Computed values

vdW-DF-cx run on W2MoB3 in Cmcm finished: density = 13.31 g/cc, energy above the lowest-energy combination of other phases = 10 meV atom⁻¹, electronic DOS g(EF) = 0.44 per eV per atom
Boltzmann equation in the hybrid HSE06 run on trigonal AlGeO3 in P-31m, temperature: 300 finished: average κL at 300 K (HSE06, BTE) = 44.95 W m⁻¹ K⁻¹, HSE06-BTE phonon thermal conductivity at 300 K, minimised over all directions = 33.78 W m⁻¹ K⁻¹, κph anisotropy ratio (max/min, 300 K, HSE06-BTE) = 1.50, mean frequency-normalised phonon linewidth at 300 K from HSE06 Boltzmann transport = 0.60 %